Calculated properties

ωB97M-V/SMD//B3LYP-D4 gives the intermediate in the aqueous cleavage of the Al-N bond of AlCl2(H2O)-NH2 (a cluster model of AlN) by HCl (3 further explicit waters, etchant at 1 mol/L, its parts already together, a path on which the metal first binds the new group; at this point: with the bond whole and a new group other than water on the metal) an Al-N WBO (bond to leaving group) of 0.37, a q_IAO(central Al) of 1.10 e and an IAO-derived partial atomic charge on the N being displaced of -0.80 e.

PBEsol predicts that the band of the symmetric Si-Cl stretch of Cl bonded to Si (one mode per cell) at the reacting site after the step O-H* + Si(nPr)Cl3 → O-SiCl3* + C3H8 on Q³ α-cristobalite SiO₂(101) surface (4.9 SiOH nm⁻²) (1.6 nm² cell) (remark: not checked against measurements; the product may have lower forms; less sure, as it couples to atoms that were held; rough, from few k-points) has an integrated IR absorption intensity per cell, summed over both in-plane polarisations of 0.4 km/mol.

HSE06 (partly with r²SCAN force constants) + T-matrix and Boltzmann transport predicts that S on N's site in β-Si3N4 (P63/m) (2c (on the threefold axis) N site, charge -1, no free-carrier scattering, 1e20 defects/cm³, 300 K, relaxation-time approximation) (remark: the same calculation in r2SCAN missed its lab check on dopants that give free carriers; the defect's scattering is probably a little low; this method makes the pure crystal's conductivity far too high) has a phonon frequency f_50 at 50% of the accumulated κph of 3.2 THz and a phonon mean-free-path threshold below which 50% of heat conduction occurs of 450 nm.

PBEsol on HSE06 geometries gives the (Al_Zr–Sc_Zr) defect complex in baddeleyite (zirconia) (charge -1, spin 1/2, about C1 symmetry, nucleus: Sc with 7 O at 2.06 to 2.37 Å, part of the defect, 2.37 Å from the atom with the most spin) (remark: this charge is never the stable one) a spin density integrated over the atom's Voronoi cell of -0.008 electrons.

r²SCAN on HSE06 geometries gives As on Ge's site next to Si on Ge's site in rutile GeO2 (P42/mnm) (charge 0, spin 1/2, about C2v symmetry, nucleus: O with 3 Ge at 1.88 to 1.90 Å, 4.34 Å from the atom with the most spin, mean of 2 alike) (remark: this charge is never the stable one) an e²qQ/h for ¹⁷O of 7.86 MHz and a spin density integrated over the atom's Voronoi cell of 0.009 electrons.

r²SCAN gives an N dangling bond (backed by three Ga) with added F near the interface of Si3N4 on the polar faces of GaN (1.0 Å into the GaN from interface 2, the N face, (000-1), of GaN against Si3N4) (remark: one site in one model; a lower structure may be missing; the passivant doesn't stay bonded at the defect; the defect moves or rebonds away from this site; its depth differs with its charge; the same calculation in HSE06 missed its lab check) a trap energy ET − EV for the -1/-2 transition, with respect to the GaN valence band of 1.41 eV.

a mean-field microkinetic model on RPBE//rev-vdW-DF2 (worse than guessing on published processes) gives thermal ALD of Ni on Ni(111) from Ni(CH2CHCH2)2, then CH3CH2OH (doses: 10 Pa for 2 s then 100 Pa for 10 s, with 5 s purges) (remark: this model missed its lab check; the model has no sink for the precursor's carbon, so any that stays limits growth; no growth of Ni, with solid C favoured; that may be false, as this functional puts deposition too far uphill) a net growth per cycle (GPC) of Ni at 200 °C of 0.00 atoms/nm², a net growth per cycle (GPC) of Ni at 300 °C of 0.0069 atoms/nm² and a net growth per cycle (GPC) of Ni at 400 °C of 0.020 atoms/nm².

HSE06 predicts that interstitial W in zinc-blende GaAs (F-43m) (charge +3, spin 3/2, about Td symmetry, nucleus: As with 4 Ga at 2.37 to 2.47 Å, 5.06 Å from the atom with the most spin, mean of 4 alike) (remark: the isotropic part lacks core polarization; in a test radical the isotropic part was over 25% off the all-electron value) has a ⁷⁵As isotropic hyperfine coupling constant a_iso of 8.89 MHz and an axial component T of the As-75 hyperfine tensor (A∥ = a_iso + 2T) of 2.18 MHz.

rev-vdW-DF2//r²SCAN+rVV10 gives the ligand transfer F* + HCOOH → HCOO* + HF, which hands HCOO to a top Zr atom (originally bonded to 6 F) on β-ZrF4(-111) (1.80 nm² cell) (remark: not checked against measurements; the product has a lower form) a ΔE (separated reactants → separated products) of 0.62 eV and a desorption energy of the volatile product of 0.22 eV.

LAK on r²SCAN geometries predicts that an O atom (bonded to 2 In and 2 Zn; to 3 In and 2 Zn without the defect; 3.39 Å from the defect) at an O vacancy with two H 4.1 and 4.2 Å away (charge 0; as two H on metals; the missing O was bonded to 4 In; the metals nearest to the vacant site are In at 2.3 Å, In at 2.6 Å, In at 2.6 Å, In at 2.8 Å and Zn at 3.0 Å) in amorphous In-Zn oxide (In:Zn = 1:2) (remark: such values missed their lab check; a learned potential made the glass) has a C_Q(¹⁷O) of 1.33 MHz.

RPBE//rev-vdW-DF2 gives the elementary step NiCl₂(ads) + H(ads) → NiCl(ads) + HCl(ads) on NiSi(111) (Ni/Si termination) precovered with 2.6 H atoms/nm² (1.16 nm² cell) (remark: the layer rearranges into a higher form than its reference, and a lower one may exist; the clean surface's value is doubtful; the barrier may be too low, as DFT didn't follow the whole path) a ΔEa,app (covered − clean), with gas-phase reference states of 0.66 eV.

RPBE predicts that Ru diffusion along the Σ5(210)[001] STGB in fcc Ir (remark: the same calculation in r2SCAN missed its lab check; not relaxed in its magnetic state) has an activation energy in the easiest direction minus the bulk value of -1.62 eV and a Qgb − Qv + E_seg (minimum over directions, E_seg < 0 for segregation) of -1.64 eV.

r²SCAN on HSE06 geometries predicts that Mn_In in zinc blende indium phosphide (charge -1, spin 5/2, about Td symmetry, nucleus: Mn with 4 P at 2.48 Å, part of the defect and with the most spin) has a spin density integrated over the atom's Voronoi cell of 4.572 electrons.

HSE06 predicts that Na_Al in Al₇BN₈ (#8) (an ordered alloy, on the 4b site with 4 N neighbours at a mean 1.90 Å) (remark: this charge state isn't settled) has a closest sodium–nitrogen distance, charge state +2 of 2.15 angstrom, an off-center distance of the Na dopant, charge state +2 of 0.96 angstrom, a closest sodium–nitrogen distance, charge state +1 of 2.12 angstrom, an off-center distance of the Na dopant, charge state +1 of 0.80 angstrom, a closest sodium–nitrogen distance, charge state -1 of 2.17 angstrom and an off-center distance of the Na dopant, charge state -1 of 0.10 angstrom.

harmonic transition-state theory on RPBE//rev-vdW-DF2 gives the reaction CoCp2* → Co(cyclo[CCHCHCHCH])(Cp)* + H* on Co/Si-terminated CoSi(100) precovered with 5.1 CH3 per nm² (1.56 nm² cell) (remark: may be too fast, as any rise to the separated fragments isn't counted; the reactant is unbound in this method, so this means little) a decadic logarithm of the forward rate coefficient in s⁻¹ at 200 °C of 10.8, a decadic logarithm of the forward rate coefficient in s⁻¹ at 300 °C of 11.2 and a decadic logarithm of the forward rate coefficient in s⁻¹ at 400 °C of 11.5.

r²SCAN+rVV10 predicts that layered hexagonal (held flat) AlN with Mg on 12.5% of the cation sites and Hf on 12.5% of the cation sites, with the dopants filling whole columns along c (stress-free, Al36Mg6Hf6N48 cell) (remark: the same calculation in HSE06 missed its lab check) has a computed Eg (counting any defect levels) of 2.65 eV.